Simulation summary

AuCuSn$_2$ (010) in Imm2, no. 44 (thickness t = 10.5 Å) was studied in GGA-PBEsol, where its surface energy equals 1.18 J/m2.

The (010) surface of Zr2CN in C2/m (6.6 Å film) was studied in PET-OMat-S (machine-learned potential), where its surface energy equals 2.69 J/m2.

ScH$_2$Cl (11$\bar{2}$0) in P6/mmm, no. 191 (thickness t = 3.6 Å) was studied in GGA-PBE, where its surface energy equals 0.34 J/m2.

Within GGA-PBE, Sn$_3$Ge$_3$SeS$_2$Te$_3$ (010) in Cm, no. 8 (thickness t = 12.4 Å) (remark: doubtful: it includes the strain energy of another functional's geometry) is found to have a surface energy of 0.17 J/m2.

Within PET-OMat-S (machine-learned potential), epsilon-Au$_3$In (100) (thickness t = 4.7 Å) is found to have a surface energy of 0.53 J/m2.

Within GGA-PBEsol, CdMnS$_2$ (11$\bar{2}$0) in R3m, no. 160 (thickness t = 6.1 Å) (remark: not the ground state; doubtful: it includes the strain energy of another functional's geometry) is found to have a surface energy of 0.50 J/m2.

CuZnAl$_4$ (100) in I422, no. 97 (thickness t = 6.2 Å) was studied in GGA-PBE, where its surface energy equals 0.91 J/m2.

L12 PtAu$_3$ (111) in Pm$\bar{3}$m, no. 221 (thickness t = 7.0 Å) was studied in WC (remark: doubtful: it includes the strain energy of another functional's geometry), where its surface energy equals 1.16 J/m2.

Within GGA-PBE, the (0001) surface of RbMo3Te3 in P63/m (6.9 Å film) (remark: doubtful: it includes the strain energy of another functional's geometry) is found to have a surface energy of 0.66 J/m2.

Within PBE+D3, the (010) surface of InAlN2 in Pna21 (6.6 Å film) (remark: doubtful: it includes the strain energy of another functional's geometry) is found to have a surface energy of 1.98 J/m2.

Co$_3$Pd$_2$ (110) in I4/mmm, no. 139 (thickness t = 7.4 Å) was studied in MEAM (force field), where its surface energy equals 2.12 J/m2.

TiSnS$_4$ (110) in Imma, no. 74 (thickness t = 7.5 Å) was studied in revTPSS (remark: doubtful: it includes the strain energy of another functional's geometry), where its surface energy equals 0.33 J/m2.

fluorite-type titanium dihydride (111) (thickness t = 10.2 Å) was studied in MACE-MPA-0 (machine-learned potential), where its surface energy equals 1.42 J/m2.

Within MACE-MPA-0 (machine-learned potential), the (11-20) surface of CoAuIn4 in R-3m (9.1 Å film) is found to have a surface energy of 0.73 J/m2.

PdNiSi$_2$ (100) in Pmn2$_1$, no. 31 (thickness t = 10.2 Å) was studied in GGA-PBE (remark: doubtful: it includes the strain energy of another functional's geometry), where its surface energy equals 1.54 J/m2.

The (001) surface of IrSn4 in Ccce (6.3 Å film) was studied in PET-OMat-S (machine-learned potential), where its surface energy equals 0.76 J/m2.

The (110) face of GST-225 (Ge$_2$Sb$_2$Te$_5$) in P$\bar{1}$, no. 2 (thickness t = 10.1 Å) was studied in LAK (remark: doubtful: it includes the strain energy of another functional's geometry), where its surface energy equals 0.06 J/m2.

Within RPBE, Li$_2$MgPb (0001) in P6$_3$/mmc, no. 194 (thickness t = 17.3 Å) is found to have a surface energy of 0.21 J/m2.

Within DFT-LDA, the (010) surface of IrPtGeSi in P21/m (7.2 Å film) (remark: doubtful: it includes the strain energy of another functional's geometry) is found to have a surface energy of 2.18 J/m2.

The (001) face of karrooite (magnesium dititanate) (thickness t = 9.9 Å) was studied in rigid-ion Morse (force field), where its surface energy equals 1.41 J/m2.

orthorhombic-I hafnium dioxide (001) in Pbca, no. 61 (thickness t = 10.1 Å) was studied in GGA-PBEsol, where its surface energy equals 1.81 J/m2.

TiNiCu (110) in I4mm, no. 107 (thickness t = 11.1 Å) was studied in MACE-MPA-0 (machine-learned potential), where its surface energy equals 1.70 J/m2.

Within GGA-PBE, PdAuSn$_2$ (11$\bar{2}$0) in P$\bar{3}$m1, no. 164 (thickness t = 4.2 Å) is found to have a surface energy of 0.60 J/m2.

In$_4$AlP$_4$Sb (100) in I$\bar{4}$, no. 82 (thickness t = 9.3 Å) was studied in MACE-MPA-0 (machine-learned potential), where its surface energy equals 0.69 J/m2.